DFT results

Crystal  Space group  Theory  Net moment [μB/atom]
Pb3I5Cl  #10  PBE  0.0